Relaxed structures from a DFT study of these cases:
- C on O's site with added H near the interface of amorphous HfO2 on amorphous InGaZnO4
- C on O's site near the interface of amorphous HfO2 on amorphous InGaZnO4

They can include metastable forms and reference structures, such as a clean host or a free molecule. Learned potentials proposed many of the starting structures, and made any amorphous part.

A periodic cell (CGa20HHf40In20O159Zn20, charge +4, net moment 1 μB), relaxed in r2SCAN:
261
Lattice="11 0 0 0 11 0 0 0 26.3517" pbc="T T T"
O 8.013 1.021 0.097
O 6.185 8.357 0.111
In 1.865 9.281 0.275
O 5.336 0.057 0.433
O 4.567 5.634 0.399
O 3.573 8.213 0.646
Ga 0.982 4.346 0.697
O 10.396 5.516 0.725
In 9.638 2.143 0.94
Zn 5.331 1.998 1.007
O 0.341 7.866 1.175
Zn 7.06 7.495 1.628
O 7.718 9.76 1.557
O 7.247 5.424 1.762
In 4.941 9.579 1.806
In 1.949 1.026 1.888
O 1.92 5.41 1.942
In 9.785 9.499 1.898
O 0.846 10.23 1.867
O 0.882 2.863 1.979
Zn 7.373 0.589 2.103
Ga 9.106 5.489 2.123
In 3.776 6.538 2.118
O 3.733 2.151 2.155
O 6.704 2.407 2.391
O 8.843 7.415 2.372
O 9.297 3.65 2.595
Ga 0.809 6.793 2.609
O 9.353 0.815 2.665
Zn 2.959 3.757 2.822
O 5.406 7.761 2.779
O 3.292 10.478 2.773
Zn 6.249 4.185 2.972
O 2.177 7.793 3.268
O 4.525 4.855 3.449
O 5.892 10.882 3.409
Ga 1.749 9.63 3.549
O 10.515 5.907 3.618
Zn 4.304 1 3.692
In 0.124 3.81 3.758
Zn 8.231 2.5 3.907
O 10.424 9.227 3.965
O 1.259 0.677 4.051
O 1.994 4.006 4.518
In 9.145 7.56 4.55
In 10.236 0.336 4.575
In 5.842 7.379 4.755
O 7.487 6.082 4.886
Ga 6.877 10.457 4.863
O 6.786 3.319 5.028
O 7.388 8.75 4.963
O 10.087 2.687 5.142
O 3.922 6.709 5.203
O 8.217 0.713 5.27
O 2.305 9.584 5.346
O 3.802 1.881 5.369
In 3.68 4.64 5.487
In 2.074 0.681 6.015
Ga 3.04 8.069 6.02
Zn 5.522 2.152 6.068
Ga 7.149 4.756 6.106
O 5.987 0.118 6.371
O 9.857 7.516 6.536
O 0 10.739 6.467
O 4.79 8.558 6.7
Zn 0.301 8.834 6.746
Ga 10.572 3.127 6.859
O 5.501 5.085 6.94
Ga 7.793 0.974 7.115
O 1.783 7.595 7.242
O 0.98 1.985 7.391
O 0.022 4.824 7.414
O 3.037 4.493 7.49
O 8.324 4.854 7.516
Ga 4.819 10.218 7.491
Ga 9.674 6.105 7.65
O 6.555 2.261 7.732
Zn 5.466 7.036 7.672
O 3.097 10.826 7.731
O 9.246 2.185 7.798
Zn 1.663 5.819 7.917
O 8.477 10.629 8.159
In 10.472 0.479 8.411
Zn 2.171 3.012 8.443
Ga 4.661 4.52 8.66
O 7.054 7.359 8.716
O 0.465 9.546 8.802
In 7.91 3.399 9.031
O 5.665 10.458 9.11
O 4.068 2.792 9.181
O 4.429 6.354 9.19
Ga 2.251 10.01 9.197
In 7.474 9.255 9.312
Zn 5.553 1.454 9.399
O 9.957 6.694 9.444
O 3.58 8.892 9.812
O 6.198 4.471 9.913
O 1.962 5.822 9.878
Ga 10.681 8.361 10.004
O 1.315 3.017 10.233
O 2.07 0.352 10.403
O 10.134 0.92 10.415
O 7.186 1.882 10.382
Ga 3.065 7.197 10.388
In 6.173 6.566 10.496
O 9.139 9.138 10.722
O 8.86 3.971 10.843
In 3.111 2.088 10.974
Ga 9.39 5.729 10.95
O 1.206 8.08 10.987
Ga 4.743 10.02 10.953
Ga 1.413 4.61 11.109
O 4.773 0.888 11.229
O 6.331 8.875 11.198
In 8.402 0.588 11.4
Zn 0.567 0.406 11.549
Zn 6.702 3.276 11.741
O 7.894 6.484 11.754
O 4.345 6.682 11.834
O 10.879 5.247 11.966
O 2.902 3.971 12.107
O 3.914 9.503 12.522
In 8.241 8.478 12.637
In 9.758 3.254 12.702
Ga 4.103 5.127 12.843
Ga 0.824 8.237 12.78
O 0.814 10.063 12.947
O 7.95 2.102 12.973
O 10.929 1.516 13.135
O 5.799 4.348 13.093
Zn 5.122 8.17 13.134
O 8.395 10.527 13.178
H 4.337 1.492 13.293
O 10.128 7.616 13.287
O 1.717 6.79 13.52
Zn 7.261 5.836 13.703
Zn 2.758 9.995 13.903
O 0.495 3.85 13.981
O 8.959 4.76 13.98
O 6.813 7.788 14.032
Zn 10.38 10.666 14.103
C 3.674 1.551 14.161
Hf 10.895 5.807 14.183
Hf 1.354 2.176 14.507
Hf 7.662 1.007 14.726
O 3.434 2.757 14.736
O 3.943 5.471 14.669
O 3.611 0.514 14.986
O 4.353 8.261 14.995
O 1.692 8.87 15.066
Hf 2.746 7.095 15.347
O 6.035 2.197 15.415
Hf 5.226 4.072 15.463
O 6.351 10.621 15.511
O 9.158 0.004 15.621
O 0.769 0.359 15.56
O 6.779 5.3 15.594
O 8.882 2.481 15.692
O 1.293 5.683 15.777
O 9.777 6.109 15.897
Hf 8.623 4.429 16.176
Hf 5.916 8.716 16.156
O 0.963 2.696 16.378
Hf 5.069 0.767 16.82
Hf 10.265 1.323 16.758
Hf 1.08 9.551 16.898
O 7.593 8.021 16.992
O 4.453 3.912 17.302
O 2.299 7.736 17.252
O 10.65 8.134 17.314
Hf 0.229 6.174 17.409
O 10.181 4.329 17.534
O 5.094 7.363 17.612
O 4.933 9.91 17.585
Hf 2.366 3.279 17.687
O 7.299 4.396 17.808
O 3.495 1.57 17.906
O 10.526 10.624 17.89
O 6.228 1.514 18.168
Hf 6.767 6.349 18.189
O 2.317 10.213 18.237
Hf 8.98 8.84 18.285
O 9.588 1.926 18.53
O 1.891 5.086 18.476
O 8.008 10.506 18.829
Hf 3.584 8.503 18.851
O 1.317 2.362 19.049
Hf 5.727 3.42 19.11
O 8.261 7.168 19.277
O 10.709 6.027 19.408
Hf 10.375 3.649 19.467
Hf 2.792 0.743 19.726
O 5.848 5.464 19.66
O 1.766 7.888 19.785
Hf 9.872 0.365 19.858
Hf 6.661 0.483 20.077
O 10.015 9.115 20.051
O 4.768 1.298 20.325
O 7.098 2.547 20.316
O 8.821 4.576 20.323
Hf 1.562 5.906 20.379
O 3.493 9.944 20.404
O 4.394 7.562 20.487
O 0.807 0.085 20.598
O 4.406 3.804 20.632
O 10.034 2.178 20.948
O 0.693 4.153 20.969
Hf 9.382 6.45 20.971
O 8.366 0.313 21.226
Hf 0.792 9.096 21.168
O 2.541 1.925 21.438
O 6.262 9.899 21.429
Hf 4.817 5.735 21.544
O 0.262 6.999 21.773
Hf 7.896 3.572 21.903
O 8.193 7.738 21.933
Hf 0.713 2.294 22.028
O 2.728 5.982 21.982
O 6.696 5.197 22.17
Hf 4.394 9.196 22.166
Hf 4.371 2.338 22.274
O 2.278 8.706 22.529
Hf 8.121 9.698 22.488
O 10.276 9.518 22.647
O 4.255 0.19 22.784
O 9.078 5.328 22.762
O 6.407 2.451 22.892
O 5.265 7.35 22.984
O 4.31 4.265 23.123
O 0.788 0.794 23.518
O 8.942 2.814 23.473
Hf 7.379 6.658 23.541
Hf 1.719 6.978 23.474
O 0.665 3.408 23.649
O 7.349 8.701 24.127
O 8.677 10.995 24.115
O 3.461 2.112 24.288
Hf 9.843 4.404 24.52
O 4.149 9.213 24.451
Hf 10.566 10.421 24.482
O 6.281 0.3 24.559
O 0.271 6.018 24.564
Hf 7.429 2.012 24.679
O 3.128 6.297 24.683
Hf 4.284 0.196 24.822
O 6.036 5.795 24.841
O 0.792 8.609 24.907
Hf 1.393 2.018 25.079
Hf 4.115 4.299 25.109
O 8.701 6.325 25.11
Hf 4.754 7.402 25.286
O 5.696 3.043 25.733
O 8.333 3.639 25.753
Hf 7.398 10.003 25.807
Hf 10.325 7.265 25.851
O 10.972 0.753 26.015
O 10.879 3.248 25.958
O 2.402 3.682 26.028
O 9.446 9.197 25.964
O 2.545 0.329 26.097
Zn 6.824 4.775 26.338

A periodic cell (CGa20HHf40In20O159Zn20, charge +3), relaxed in r2SCAN:
261
Lattice="11 0 0 0 11 0 0 0 26.3517" pbc="T T T"
O 7.946 1.242 0.105
O 6.098 8.525 0.206
In 1.771 9.427 0.291
O 5.293 0.165 0.467
O 4.41 5.852 0.48
Ga 0.838 4.479 0.711
O 10.341 5.704 0.813
O 3.479 8.38 0.758
Zn 5.292 2.105 0.98
In 9.664 2.192 0.999
O 0.233 8.043 1.192
O 7.756 9.93 1.557
O 7.229 5.549 1.676
Zn 6.988 7.592 1.678
In 1.944 1.183 1.862
In 4.94 9.679 1.878
O 0.784 10.394 1.933
O 0.736 2.94 1.961
O 1.832 5.512 2.001
In 9.752 9.549 1.997
O 3.685 2.328 2.149
Zn 7.361 0.712 2.162
Ga 9.05 5.652 2.224
In 3.713 6.681 2.303
O 6.559 2.458 2.484
O 8.762 7.548 2.454
O 9.257 3.816 2.633
Ga 0.728 6.932 2.606
O 3.322 10.713 2.725
O 9.281 1.043 2.843
Zn 2.933 3.928 2.838
Zn 6.241 4.292 2.785
O 5.404 7.851 2.915
O 2.061 7.982 3.272
O 4.583 4.882 3.424
O 5.952 10.936 3.447
Ga 1.856 9.841 3.54
Zn 4.444 1.231 3.667
O 10.501 6.064 3.705
In 0.102 3.936 3.802
Zn 8.271 2.593 3.901
O 1.268 0.718 4.137
O 10.247 9.324 4.102
O 1.987 4.068 4.561
In 10.286 0.392 4.744
In 9.091 7.65 4.705
O 7.718 6.03 4.764
O 3.694 6.647 4.923
In 5.801 7.15 4.885
Ga 6.846 10.402 4.945
O 10.125 2.743 5.211
O 6.997 3.233 5.206
O 7.268 8.672 5.225
O 2.649 9.728 5.233
O 3.919 2.12 5.402
O 8.285 0.528 5.469
In 3.786 4.54 5.517
Ga 2.947 8.037 5.802
In 2.23 0.664 6.042
Zn 5.688 2.08 6.149
Ga 7.339 4.793 6.091
O 5.738 0.075 6.242
O 5.622 5.453 6.404
O 4.687 8.289 6.696
O 0.183 10.726 6.694
Ga 10.709 3.226 6.892
O 1.67 7.585 7.009
O 9.52 7.709 7.08
Zn 0.182 8.83 7.107
Ga 8.181 1.052 7.232
O 1.137 2.062 7.268
O 0.065 4.952 7.415
Ga 4.835 9.988 7.363
O 8.358 4.845 7.645
O 3.301 4.463 7.664
Zn 1.826 5.818 7.748
O 6.772 2.107 7.796
Zn 5.283 6.802 7.796
O 3.161 10.653 7.767
O 9.513 2.252 7.969
Ga 9.705 6.092 8.036
Zn 2.469 2.81 8.326
O 8.798 10.764 8.375
In 8.132 8.865 8.573
In 10.867 0.645 8.706
O 6.988 7.232 8.68
O 5.969 10.12 8.859
O 0.415 9.281 9.123
In 8.011 3.364 9.174
Ga 2.233 9.794 9.154
Zn 5.745 1.216 9.312
O 4.169 2.389 9.252
Ga 4.456 4.298 9.42
O 4.491 6.211 9.456
O 1.808 6.011 9.672
O 9.93 6.637 9.835
O 3.563 8.703 9.794
O 1.778 0.355 10
O 1.345 2.917 10.003
O 6.26 4.301 10.009
O 7.255 1.744 10.439
Ga 5.128 9.485 10.396
In 6.371 6.377 10.485
Ga 2.991 7.081 10.617
O 8.855 9.101 10.614
O 10.188 1.109 10.746
Ga 1.55 4.561 10.703
Ga 10.7 8.32 10.661
O 9.012 3.98 10.957
O 5.101 0.18 11.111
In 2.975 1.925 11.08
O 3.42 4.153 11.102
In 8.397 0.195 11.257
O 1.462 7.947 11.41
O 6.091 8.338 11.415
Ga 9.639 5.681 11.503
Zn 0.735 0.123 11.579
Zn 6.934 3.037 11.915
O 7.796 6.206 12.005
O 0.364 4.824 12.059
O 4.053 6.517 12.091
C 4.215 0.33 12.184
In 10.17 2.743 12.286
O 10.87 9.669 12.415
O 3.582 10.152 12.423
O 10.078 7.279 12.523
In 8.127 8.321 12.61
O 8.286 1.891 12.937
Ga 3.951 4.753 12.852
H 4.744 0.744 13.048
Zn 4.965 7.964 13.008
O 0.773 1.407 13.132
O 5.716 3.986 13.057
O 7.872 10.329 13.082
Ga 0.784 8.005 13.165
O 2.456 3.683 13.553
Zn 6.832 5.678 13.632
O 9.917 4.125 13.918
O 1.778 6.628 13.992
O 6.666 7.643 14.101
Zn 10.895 10.674 14.095
Hf 0.803 4.853 14.284
Zn 2.956 9.834 14.257
Hf 7.864 0.828 14.63
Hf 2.217 1.881 14.665
O 4.371 5.348 14.655
O 4.138 8.355 14.732
O 1.168 9.145 14.694
O 3.61 0.424 15.091
O 6.128 1.873 15.278
O 7.201 4.842 15.293
O 9.527 0.02 15.366
Hf 5.386 3.737 15.511
O 0.812 2.955 15.616
O 10.472 5.886 15.63
O 6.576 10.391 15.606
O 8.895 2.396 15.744
Hf 3.275 6.73 15.663
O 1.074 0.443 15.795
Hf 9.052 4.388 15.857
Hf 5.979 8.453 15.944
O 3.511 2.884 16.002
O 1.933 5.257 16.114
Hf 5.099 0.44 16.516
Hf 10.472 1.478 16.712
Hf 0.932 9.633 16.838
O 4.995 6.844 16.882
O 7.522 7.776 16.939
O 2.155 7.835 17.074
O 10.507 8.15 17.227
O 5.657 4.14 17.406
Hf 0.458 6.328 17.375
O 4.796 9.552 17.357
Hf 1.983 3.547 17.455
O 10.879 4.207 17.516
O 8.367 4.811 17.747
O 10.409 10.643 17.839
Hf 6.739 5.988 18.043
O 2.271 10.386 18.119
O 5.674 1.263 18.208
O 1.008 1.919 18.255
O 9.312 2.004 18.329
Hf 8.806 8.764 18.265
O 3.341 2.628 18.638
O 2.052 5.322 18.601
O 7.854 10.474 18.784
Hf 3.368 8.712 18.911
Hf 9.825 3.845 19.228
O 10.528 6.15 19.244
Hf 5.184 3.278 19.262
O 7.933 7.224 19.289
Hf 2.522 0.982 19.623
O 5.718 5.395 19.624
Hf 9.642 0.502 19.652
O 1.582 8.012 19.705
O 9.836 8.924 20.028
Hf 6.447 0.534 20.058
O 6.914 2.605 20.214
O 3.359 10.15 20.342
O 8.538 4.827 20.372
Hf 1.333 5.93 20.38
O 4.285 7.703 20.395
O 0.556 0.168 20.485
O 4.625 1.465 20.509
O 9.786 2.3 20.714
O 0.422 4.154 20.671
O 4.177 3.971 20.877
Hf 9.18 6.711 20.874
O 8.221 0.355 21.13
Hf 0.563 9.188 21.125
O 2.236 2.066 21.354
Hf 4.66 5.899 21.52
O 6.068 10.05 21.482
O 0.096 7.1 21.748
Hf 7.608 3.725 21.827
Hf 0.379 2.412 21.922
O 2.555 6.11 21.953
O 7.995 7.92 21.95
O 6.479 5.358 22.236
Hf 4.205 9.356 22.188
Hf 4.122 2.488 22.361
O 2.111 8.846 22.462
Hf 7.937 9.863 22.504
O 10.106 9.636 22.635
O 8.877 5.54 22.746
O 4.038 0.307 22.843
O 6.194 2.594 22.899
O 5.074 7.536 22.958
O 8.823 2.919 23.256
O 4.123 4.433 23.257
O 0.58 0.957 23.468
O 0.485 3.565 23.539
Hf 1.594 7.124 23.458
Hf 7.223 6.825 23.551
O 8.553 0.176 24.111
O 7.175 8.871 24.167
O 3.263 2.21 24.321
Hf 9.707 4.55 24.356
O 0.132 6.158 24.534
O 3.966 9.36 24.524
Hf 10.444 10.532 24.463
O 6.159 0.451 24.575
Hf 7.367 2.123 24.591
O 2.975 6.508 24.728
Hf 4.161 0.331 24.872
O 5.872 6.015 24.888
O 0.697 8.75 24.909
Hf 1.228 2.187 25.008
O 8.569 6.507 25.127
Hf 3.992 4.492 25.206
Hf 4.598 7.577 25.395
O 8.156 3.835 25.48
O 5.56 3.218 25.766
Hf 10.21 7.39 25.847
Hf 7.307 10.164 25.84
O 10.704 3.416 25.921
O 9.341 9.321 25.91
O 10.879 0.875 25.99
O 2.232 3.839 26.013
O 2.43 0.476 26.13
Zn 6.784 4.948 26.25

A periodic cell (CGa20HHf40In20O159Zn20, charge +4, net moment 1 μB), relaxed in r2SCAN:
261
Lattice="11 0 0 0 11 0 0 0 26.3517" pbc="T T T"
O 7.88 1.153 0.077
O 6.081 8.474 0.183
In 1.829 9.383 0.305
O 5.262 0.13 0.431
O 4.514 5.733 0.442
Ga 0.936 4.53 0.757
O 10.403 5.706 0.832
O 3.478 8.253 0.826
In 9.482 2.321 0.888
Zn 5.312 2.078 1.008
O 0.319 8.044 1.227
O 7.694 9.886 1.559
In 1.915 1.201 1.745
Zn 7.019 7.591 1.658
O 7.229 5.526 1.754
In 4.926 9.627 1.839
In 9.747 9.63 1.917
O 0.772 10.425 1.895
Zn 7.351 0.677 2.146
O 3.705 2.257 2.139
O 0.959 3.084 2.064
O 1.907 5.638 2.055
Ga 9.074 5.649 2.194
In 3.882 6.493 2.277
O 6.695 2.485 2.383
O 8.812 7.554 2.361
O 9.304 3.812 2.609
O 3.267 10.665 2.627
O 9.296 1.056 2.735
Ga 0.758 6.983 2.684
Zn 2.861 3.787 2.933
O 5.444 7.828 2.901
Zn 6.315 4.255 2.967
O 4.554 4.727 3.435
O 5.888 10.935 3.396
Ga 1.805 9.977 3.566
Zn 4.316 1.117 3.673
O 10.468 6.08 3.708
O 1.742 8.124 3.716
In 0.09 3.984 3.825
Zn 8.274 2.583 3.87
O 10.088 9.424 4.039
O 1.223 0.766 4.127
In 9.052 7.709 4.589
In 10.221 0.44 4.676
O 1.942 4.122 4.67
O 7.674 6.139 4.804
O 3.715 6.682 4.755
In 5.778 7.296 4.936
Ga 6.819 10.469 4.889
O 6.929 3.4 5.09
O 10.109 2.759 5.199
O 2.812 9.887 5.226
O 8.201 0.7 5.346
O 7.289 8.771 5.258
O 3.839 2.116 5.357
In 3.778 4.617 5.509
Ga 2.751 8.056 5.476
In 2.162 0.734 6.042
Zn 5.631 2.184 6.027
Ga 7.286 4.896 6.112
O 5.725 0.181 6.179
O 5.571 5.564 6.447
O 4.611 8.351 6.589
O 0.105 10.712 6.61
Ga 10.679 3.223 6.885
O 1.648 7.554 6.856
Ga 8.035 1.119 7.139
Zn 0.266 8.853 7.116
O 9.549 7.744 7.158
Ga 4.683 10.081 7.187
O 1.049 2.027 7.354
O 0.057 4.933 7.431
O 6.699 2.262 7.703
O 3.272 4.42 7.661
O 8.268 5.007 7.702
Zn 1.838 5.835 7.704
Zn 5.092 6.937 7.797
O 3.073 10.79 7.794
O 9.402 2.29 7.9
Ga 9.76 6.096 8.055
O 8.659 10.791 8.236
Zn 2.43 2.772 8.376
In 8.251 8.816 8.501
In 10.674 0.593 8.575
O 5.781 10.358 8.712
O 6.563 7.747 8.914
Zn 5.714 1.254 9.174
In 7.984 3.406 9.155
O 0.5 9.511 9.161
O 4.159 2.401 9.3
Ga 2.362 9.933 9.287
Ga 4.434 4.307 9.373
O 4.449 6.194 9.435
O 1.77 6.031 9.633
O 3.633 8.669 9.742
O 9.906 6.734 9.821
O 6.238 4.322 9.993
O 1.356 2.879 10.068
Ga 5.405 9.195 10.056
O 7.186 1.749 10.39
O 2.257 0.241 10.521
In 6.3 6.347 10.547
O 8.863 9.175 10.549
O 10.193 1.089 10.628
Ga 2.979 7.094 10.592
Ga 1.524 4.575 10.671
Ga 10.711 8.46 10.71
O 9.088 4.009 10.863
O 3.406 4.223 11.086
In 8.378 0.234 11.24
In 3.061 2.048 11.184
O 5.325 10.839 11.261
O 1.481 7.986 11.394
Ga 9.656 5.725 11.467
O 6.142 8.295 11.472
Zn 0.708 0.204 11.56
Zn 6.856 2.992 11.897
O 0.362 4.872 12.044
O 7.819 6.181 11.991
O 4.077 6.522 12.062
In 10.162 2.789 12.258
O 10.862 9.699 12.364
C 4.701 10.764 12.353
O 10.077 7.324 12.503
In 8.11 8.324 12.598
O 3.901 9.822 12.616
O 8.283 1.892 12.882
Ga 3.941 4.782 12.862
O 5.707 4 13.033
Zn 4.959 7.934 13.036
H 4.889 0.526 13.12
O 0.71 1.453 13.139
O 7.887 10.338 13.066
Ga 0.798 7.991 13.157
O 2.448 3.702 13.544
Zn 6.876 5.67 13.636
O 9.914 4.136 13.911
O 1.789 6.627 13.99
O 6.677 7.633 14.118
Zn 10.896 10.683 14.07
Hf 0.799 4.866 14.285
Zn 2.951 9.773 14.433
Hf 7.884 0.822 14.62
Hf 2.216 1.887 14.652
O 4.383 5.34 14.664
O 1.139 9.145 14.67
O 4.148 8.298 14.804
O 3.633 0.426 15.034
O 6.138 1.863 15.246
O 7.212 4.817 15.287
O 9.539 0.007 15.36
Hf 5.399 3.728 15.509
O 0.813 2.948 15.619
O 10.471 5.882 15.637
O 6.589 10.387 15.596
O 8.905 2.382 15.735
Hf 3.306 6.691 15.734
O 1.091 0.43 15.789
Hf 9.064 4.376 15.866
O 3.516 2.865 15.987
Hf 5.992 8.448 15.965
O 1.927 5.24 16.114
Hf 5.112 0.443 16.51
Hf 10.483 1.47 16.716
O 5.005 6.834 16.936
Hf 0.911 9.624 16.853
O 7.526 7.761 16.962
O 2.142 7.828 17.075
O 10.5 8.137 17.242
O 4.795 9.562 17.344
O 5.659 4.128 17.402
Hf 0.455 6.315 17.386
Hf 1.985 3.534 17.456
O 10.879 4.195 17.521
O 8.371 4.794 17.754
O 10.408 10.639 17.845
Hf 6.751 5.978 18.071
O 2.262 10.363 18.124
O 5.695 1.253 18.197
O 1.016 1.903 18.251
O 9.331 1.998 18.343
Hf 8.809 8.747 18.29
O 3.351 2.604 18.622
O 2.061 5.315 18.598
O 7.859 10.462 18.795
Hf 3.361 8.692 18.927
Hf 9.828 3.839 19.241
Hf 5.192 3.258 19.257
O 10.534 6.132 19.257
O 7.944 7.207 19.31
Hf 2.526 0.967 19.618
O 5.724 5.375 19.637
Hf 9.64 0.495 19.668
O 1.59 7.993 19.715
O 9.848 8.92 20.042
Hf 6.451 0.512 20.066
O 6.914 2.583 20.218
O 3.35 10.131 20.346
O 8.545 4.813 20.395
Hf 1.345 5.915 20.389
O 4.291 7.7 20.427
O 0.551 0.169 20.496
O 4.621 1.437 20.494
O 0.439 4.129 20.66
O 9.76 2.301 20.757
O 4.174 3.949 20.863
Hf 9.195 6.69 20.899
O 8.222 0.338 21.142
Hf 0.569 9.182 21.149
O 2.241 2.052 21.344
Hf 4.672 5.865 21.536
O 6.071 10.028 21.491
Hf 7.612 3.696 21.84
O 0.111 7.082 21.76
Hf 0.388 2.397 21.919
O 2.562 6.088 21.965
O 8.005 7.9 21.956
O 6.501 5.34 22.237
Hf 4.208 9.321 22.18
Hf 4.12 2.46 22.343
O 2.119 8.821 22.475
Hf 7.95 9.845 22.516
O 10.126 9.621 22.652
O 4.014 0.27 22.838
O 8.904 5.53 22.783
O 6.175 2.559 22.882
O 5.063 7.511 23.004
O 4.142 4.417 23.226
O 8.741 2.961 23.365
O 0.586 0.951 23.468
O 0.444 3.552 23.545
Hf 1.605 7.099 23.477
Hf 7.274 6.791 23.571
O 8.563 0.131 24.117
O 7.217 8.82 24.18
O 3.282 2.221 24.321
Hf 9.703 4.55 24.439
O 6.154 0.395 24.526
Hf 10.456 10.538 24.483
Hf 7.285 2.114 24.632
O 0.145 6.151 24.563
O 3.944 9.322 24.576
O 2.986 6.447 24.747
Hf 4.151 0.303 24.859
O 5.929 5.952 24.87
O 0.708 8.737 24.934
Hf 1.216 2.206 25.005
Hf 4.022 4.418 25.174
O 8.607 6.447 25.176
Hf 4.622 7.513 25.357
O 5.606 3.136 25.724
O 8.245 3.733 25.71
Hf 7.287 10.131 25.829
Hf 10.25 7.386 25.898
O 10.832 0.943 25.983
O 10.79 3.459 25.978
O 2.279 3.823 26.032
O 9.365 9.32 25.965
O 2.393 0.451 26.077
Zn 6.776 4.915 26.321
